| Formula | Symmetry | Functional | Remark | Result |
|---|---|---|---|---|
| Hf4PdCu | P4/mmm | r²SCAN+rVV10 | - | formation energy from the elements -0.34 eV/atom |
| TiSiS | P4/nmm | r²SCAN, from the elastic constants | - | polycrystalline P-wave velocity V_P 8.17 km s⁻¹; shear-wave speed in the polycrystal 4.95 km s⁻¹; Debye temperature (T_D) derived from the elastic tensor 660 K |
| Sc9Ge11 | Pmmn | r²SCAN | - | total magnetic moment per atom 0.00 μB per atom |
| Na2CuP | Cmcm | r²SCAN | - | bulk modulus K 38 GPa |
| MgAu2HfO4 | P2/m | r²SCAN | - | bulk modulus K 139 GPa |
| Sr8O7(311) slab | Fm-3m | r²SCAN | may be polar | specific surface energy 0.81 J/m^2 |
| Cu9Al7Te16 | P-4 | r²SCAN | - | bulk modulus K 56 GPa |
| CsGaTiO4 | Pna2_1 | HSE | - | formation energy from the elements -2.52 eV/atom |